First-principles data

Cr4MnTi3 [Im-3m]; DFT-LDA (remark: doubtful: it includes the strain energy of another functional's geometry); ΔE_mix vs. Im-3m Ti3Cr5 and Im-3m Ti3Mn5 26.22 meV/atom
CsSrBi [P4/nmm]; DFT-LDA (remark: doubtful); hole effective mass mh* harmonically averaged over directions 0.961 m_e
ScY2Mg3 [P4/mmm], (110) face, 5.2 Å thick film; r²SCAN; vacuum work function 3.5 eV
VInGa3 [R-3m]; r²SCAN; net magnetization 0.2 μB per atom
HfZrS2Se2 [P2/m]; HSE06+D3(BJ); calculated widest DOS gap near the Fermi level EF 1.202 eV; calculated ε(lowest unoccupied) − ε(highest occupied) 1.202 eV
Mg2Zn2Sn3HgTe8 [C2]; PET-OMAD-S (machine-learned potential); mean atomic volume 36 A^3/atom
Hf4SiN2 [Cmcm], Si-site In (In_Si), 1 in every 4 substituted; HSE; ΔE_sub 2.1 eV
RuTi3 [Cmcm], (010) face, 8.8 Å thick film; r²SCAN+rVV10+SOC (remark: doubtful: it includes the strain energy of another functional's geometry); surface energy σ 2.3 J m-2